Simulation summary

Within r2SCAN, HfTaNb2P3S [P3m1] is found to have a volume of 16.3 Å³ per atom.